rev-vdW-DF2 run on Sc4S3Te3 [Cm, #8] finished: mean distance from the Sc site to its 6 nearest neighbours = 2.773 Å
r2SCAN meta-GGA run on CuSc4SeS2 [P2/m, #10] finished: mean distance from the Sc site to its 6 nearest neighbours = 2.655 Å
r2SCAN+D3(BJ) run on Sc4SSeTe4 [Cm, #8] finished: mean distance from the Sc site to its 6 nearest neighbours = 2.860 Å